{"formula": "WGe", "sg": "P4/mmm", "xc": "DFT (r2SCAN)", "ΔE_f [eV atom⁻¹]": 0.12}
{"formula": "Pt2NiGa", "sg": "P4/mmm", "case": "(111) surface, sites: 1", "xc": "RPA, on RPBE's structures", "hydrogen adsorption energy in the random phase approximation [eV]": -0.47}
{"formula": "ordered Cd0.5Zn0.5Te", "sg": "P-4m2", "case": "neutral zinc vacancy defect (Vac(Zn))", "xc": "r²SCAN+rVV10", "total magnetic moment difference (cell with one vacancy minus perfect cell) [Bohr magnetons]": 0.00}
{"formula": "ordered Sn0.25Ge0.75Se2O6", "sg": "R-3", "case": "substitutional arsenic on the selenium site (As(Se))", "xc": "r²SCAN+rVV10, against HSE06's band edges", "acceptor ionization energy [eV]": 2.55, "depth of the deepest CTL from the closest band edge [eV]": 2.52}
{"formula": "Ir3Zr3SiP2", "sg": "P-62m", "xc": "DFT-PBEsol", "magnetic moment [μ_B/atom]": 0.00}
{"formula": "ordered K0.5Na0.5TlTe2", "sg": "P4/mcc", "xc": "hybrid DFT (HSE06)", "calculated E_g (direct) [eV]": 0.29, "calculated electronic band gap E_g with SOC included [eV]": 0.12}
{"formula": "Hg2AgBS4", "sg": "Pmn21", "xc": "HSE06 with spin-orbit coupling", "calculated band gap [eV]": 1.63}
{"formula": "ReCrB4", "sg": "Pmma", "xc": "DFT (r2SCAN)", "calculated band gap [eV]": 0.00}
{"formula": "Sc3GeN2", "sg": "P63/mmc", "xc": "DFT (r2SCAN)", "elastic shear modulus [GPa]": 109, "modulus of elasticity [GPa]": 263}
{"formula": "TiCaLi2O4", "sg": "I-42m", "xc": "DFT (r2SCAN)", "bulk modulus [GPa]": 86}
{"formula": "FeSiN2", "sg": "Cc", "xc": "DFT (r2SCAN)", "ΔE_f [eV atom⁻¹]": -0.73}
{"formula": "Fe2W3O12", "sg": "Pbcn", "xc": "r²SCAN+U", "V/N [Å^3/atom]": 16.8}
{"formula": "LiGeSe2", "sg": "P21/c", "xc": "r²SCAN+D4", "magnetic moment [μ_B/atom]": 0.00}
{"formula": "Ni2BaGe2 (103)", "sg": "I4/mmm", "case": "spin-unpolarized", "xc": "r²SCAN+rVV10", "vacuum work function [eV]": 3.19}
{"formula": "Al3ScCo2O8", "sg": "P4332", "xc": "r²SCAN+U", "maximum atomic magnetic moment μ_max [Bohr magnetons]": 2.51, "saturation magnetization [T]": 0.00, "ferromagnetic stabilization energy relative to the lowest competing magnetic order [meV per magnetic atom]": -8}
{"formula": "BiMg2I", "sg": "I-42d", "xc": "r²SCAN+rVV10", "magnetic moment [μ_B/atom]": 0.00}
{"formula": "Re2Mg5N8", "sg": "Pm", "xc": "DFT (r2SCAN)", "ΔE_f [eV atom⁻¹]": -0.76}
{"formula": "ZrGa3LaCa2Si2O14 (100)", "sg": "C2", "case": "against: SiC", "xc": "HSE06, as a correction to r²SCAN", "E_vac − E_VBM (HSE06) [eV]": 8.31, "electron affinity χ calculated with HSE06 [eV]": 2.41}
{"formula": "V3FeN4", "sg": "P-6m2", "xc": "DFT (r2SCAN)", "ΔE_f [eV atom⁻¹]": -1.01}
{"formula": "Sb2AsI9Br6Cl18", "sg": "P-1", "xc": "rev-vdW-DF2", "V/N [Å^3/atom]": 32.5}
{"formula": "Sr4VO6", "sg": "R-3c", "xc": "DFT (r2SCAN)", "ΔE_f [eV atom⁻¹]": -2.96}
{"formula": "Ba4Cu3O6(SO4)", "sg": "I-43m", "xc": "r²SCAN+U", "V/N [Å^3/atom]": 14.8}
{"formula": "Ag3Ti", "sg": "I4/mmm", "case": "spin-unpolarized", "xc": "DFT (r2SCAN)", "V/N [Å^3/atom]": 16.9}
{"formula": "Ti3VC4", "sg": "Pm-3m", "xc": "DFT (r2SCAN)", "magnetic moment [μ_B/atom]": 0.00}